{"formula": "NaLiCu2Cl4", "sg": "I-42m", "xc": "r²SCAN", "electron mass m* in the basal (ab) plane [mₑ]": 0.40, "electron effective mass along the c axis [mₑ]": 0.43}
{"formula": "Rb5Cs2O2Cl3", "sg": "I4/mmm", "xc": "r2SCAN+rVV10", "electron mass m* in the basal (ab) plane [mₑ]": 0.43, "electron effective mass along the c axis [mₑ]": 0.48}
{"formula": "KIn3Cr2O8(OH)6", "sg": "R-3m", "xc": "r²SCAN", "electron mass m* in the basal (ab) plane [mₑ]": 8.8, "electron effective mass along the c axis [mₑ]": 5.1}
{"formula": "Cs2KI3", "sg": "P-3m1", "xc": "r2SCAN+rVV10", "electron mass m* in the basal (ab) plane [mₑ]": 0.36, "electron effective mass along the c axis [mₑ]": 0.35}
{"formula": "AuCdRbS2", "sg": "Pcca", "xc": "r2SCAN+rVV10", "electron effective mass me* along the a direction [mₑ]": 0.37, "electron effective mass along b [mₑ]": 0.40, "electron effective mass along the c axis [mₑ]": 0.51}
{"formula": "ThCeO4", "sg": "P4/mmm", "xc": "r²SCAN", "electron mass m* in the basal (ab) plane [mₑ]": 5.9, "electron effective mass along the c axis [mₑ]": 6.8}
{"formula": "Ra(OH)Br·2H2O", "sg": "P4/nmm", "xc": "r2SCAN+rVV10", "electron mass m* in the basal (ab) plane [mₑ]": 0.36, "electron effective mass along the c axis [mₑ]": 0.37}
{"formula": "CaSrNI", "sg": "R3m", "xc": "r2SCAN+rVV10", "electron mass m* in the basal (ab) plane [mₑ]": 0.51, "electron effective mass along the c axis [mₑ]": 0.61}
{"formula": "Cu2MoO4", "sg": "Fddd", "xc": "r²SCAN", "electron effective mass me* along the a direction [mₑ]": 0.53, "electron effective mass along the c axis [mₑ]": 0.78, "electron effective mass along b [mₑ]": 2.4}
{"formula": "Cd2AuPuO6", "sg": "C2/m", "xc": "r²SCAN", "electron effective mass at 17° from the a axis [mₑ]": 1.5, "electron effective mass along b [mₑ]": 2.1, "electron effective mass in a direction tilted 17 degrees from the perpendicular to the ab plane [mₑ]": 7.4}
{"formula": "HgRb2F5", "sg": "C2/c", "xc": "r²SCAN", "electron effective mass me* along the a direction [mₑ]": 25}
{"formula": "Al10Ba3GeO20", "sg": "C2/m", "xc": "r²SCAN", "electron effective mass along b [mₑ]": 0.41, "effective electron mass at 24° to the c direction [mₑ]": 0.43, "electron effective mass at 24° from [101] [mₑ]": 0.46}
{"formula": "BaKAs", "sg": "P6_3/mmc", "xc": "r2SCAN+rVV10", "electron mass m* in the basal (ab) plane [mₑ]": 0.47, "electron effective mass along the c axis [mₑ]": 0.25}
{"formula": "MgSbAsO6", "sg": "P-31c", "xc": "r²SCAN", "electron mass m* in the basal (ab) plane [mₑ]": 0.33, "electron effective mass along the c axis [mₑ]": 0.44}
{"formula": "RbWAsO6", "sg": "P312", "xc": "r²SCAN", "electron mass m* in the basal (ab) plane [mₑ]": 0.55, "electron effective mass along the c axis [mₑ]": 23}
{"formula": "SrSF", "sg": "C2/m", "xc": "r²SCAN", "electron effective mass at 7° from [101] [mₑ]": 2.2, "electron effective mass along b [mₑ]": 4.9, "electron effective mass at 6° from [10−1] [mₑ]": 6.1}
{"formula": "PdEu2RaO5", "sg": "P4/mbm", "xc": "r²SCAN", "electron mass m* in the basal (ab) plane [mₑ]": 11, "electron effective mass along the c axis [mₑ]": 17}
{"formula": "C16H13BrN2O2", "sg": "P-1", "xc": "r2SCAN+rVV10", "electron effective mass at 12° from [01−1] [mₑ]": 6.7, "effective electron mass at 19° to the a* axis [mₑ]": 22}
{"formula": "C12H8O4", "sg": "P-1", "xc": "r2SCAN+rVV10", "electron effective mass at 2° from the b axis [mₑ]": 1.0, "electron effective mass in a direction tilted 17 degrees from the perpendicular to the ab plane [mₑ]": 5.4}
{"formula": "C17H15N3O4S", "sg": "P-1", "xc": "r2SCAN+rVV10", "electron effective mass at 3° from the a axis [mₑ]": 4.3, "electron effective mass at 19° from the b axis [mₑ]": 13}
{"formula": "ZnPb2F6", "sg": "P4_2/ncm", "xc": "r²SCAN", "electron mass m* in the basal (ab) plane [mₑ]": 0.77, "electron effective mass along the c axis [mₑ]": 0.81}
{"formula": "Ti2CaO4", "sg": "Cmcm", "xc": "r2SCAN+U", "electron effective mass along the c axis [mₑ]": 1.5, "electron effective mass me* along the a direction [mₑ]": 2.3, "electron effective mass along b [mₑ]": 4.1}
{"formula": "TiNiAsO6", "sg": "P-31c", "xc": "r2SCAN+U", "electron mass m* in the basal (ab) plane [mₑ]": 4.7, "electron effective mass along the c axis [mₑ]": 3.0}
{"formula": "green phase CuLu2BaO5", "xc": "r²SCAN", "electron effective mass along b [mₑ]": 5.5, "electron effective mass me* along the a direction [mₑ]": 16}